Simulation summary

ordered GaP₀.₂₅Sb₀.₇₅ (Pmm2), on the lattice of In4PSb3
functional: PBEsol
remark: doubtful
mean density of states in a window of roughly ±0.2 eV centred on E_F: 0.046 states/eV per atom

Ag3Al5 (P4/mmm), +1% biaxial strain in the (001) plane
functional: LDA
mean density of states in a window of roughly ±0.2 eV centred on E_F: 0.340 states/eV per atom

LiPtF6 (R-3), -1% uniaxial strain along [0001]
functional: PBE
mean density of states in a window of roughly ±0.2 eV centred on E_F: 1.006 states/eV per atom
E(ε) − E(0): 0.164 meV per atom
uniaxial stress (+ tensile, − compressive): -0.372 GPa

Mn (manganese) (Im-3m)
functional: r2SCAN
remark: not the ground state
mean density of states in a window of roughly ±0.2 eV centred on E_F: 1.878 states/eV per atom
Fermi velocity averaged over the Fermi surface: 2.443 10⁵ m/s
DOS spin polarization near E_F: 76.28 %
elastic stiffness constant C11: 99.16 GPa
elastic stiffness constant C12: 346.0 GPa
elastic stiffness constant C44: 149.7 GPa

NbWSi₄ (Amm2), +2.4% biaxial strain in the (010) plane
functional: PBE
mean density of states in a window of roughly ±0.2 eV centred on E_F: 0.597 states/eV per atom
mean in-plane stress (negative in compression): 5.721 GPa

LiPt₇ (Fm-3m), +1.6% uniaxial strain along [110]
functional: r2SCAN
mean density of states in a window of roughly ±0.2 eV centred on E_F: 1.077 states/eV per atom
E(ε) − E(0): 2.465 meV per atom
uniaxial stress (+ tensile, − compressive): 3.218 GPa

WAs₂ (tungsten diarsenide) (C2/m), +3% uniaxial strain along [100]
functional: r2SCAN
mean density of states in a window of roughly ±0.2 eV centred on E_F: 0.416 states/eV per atom

AlIn₂GaAs₂Bi₂ (Pmm2), on the lattice of AlIn2GaAs2Sb2
functional: LDA
remark: doubtful
mean density of states in a window of roughly ±0.2 eV centred on E_F: 0.021 states/eV per atom

Pb₅C₄Ge (R3m), at 3 GPa
functional: PBE+D3(BJ)
mean density of states in a window of roughly ±0.2 eV centred on E_F: 0.189 states/eV per atom

Fe₂Co₃PdNi₂ (Pmm2)
functional: TPSS
mean density of states in a window of roughly ±0.2 eV centred on E_F: 0.723 states/eV per atom
DOS spin polarization near E_F: -57.78 %
highest spin moment of any atom: 2.866 Bohr magnetons

Hf₃Nb₂C₅ (R-3m)
functional: LAK
mean density of states in a window of roughly ±0.2 eV centred on E_F: 0.268 states/eV per atom

ordered Zr₀.₂₅Hf₀.₇₅Si (Pmmm)
functional: PBEsol
mean density of states in a window of roughly ±0.2 eV centred on E_F: 0.434 states/eV per atom